a-SiO2 (4.1 Si-CH3/nm²), surface O atom (bonded to 2 Si, and to Hf of the adsorbate; 1.5 Å below the adsorbate-free surface's top heavy atom) beside intact adsorbed Hf(OEt)4, coverage 0.34 per nm² by HSE06 ΔSCF on r²SCAN+rVV10 geometries (remark: its lab check passed, but had no case like this; one small patch, and a learned potential made the glass) -> binding energy Eb of the oxygen 1s level with respect to the vacuum level of the surface without adsorbates (calibrated to one measured line) 537.31 eV, O 1s CLS relative to the substrate component 0.04 eV
hydroxyl-covered monoclinic HfO2(-111) with OH densities of 2.3 nm⁻² (terminal) and 2.3 nm⁻² (bridging), surface Hf atom (bonded to 6 O, and to Cl of the adsorbate; 1.5 Å below the adsorbate-free surface's top heavy atom; one of 2 alike) beside reacted SiMe2Cl2 (split into C2H6ClSi (on Hf and O) and Cl (on Hf)), coverage 0.76 per nm² by r²SCAN+rVV10 (remark: other products may be lower) -> smallest bond length d(Hf–O) 1.99 Å, longest Hf-O bond distance 2.43 Å, distance from surface Hf to the bonded Cl atom of the adsorbate 2.48 Å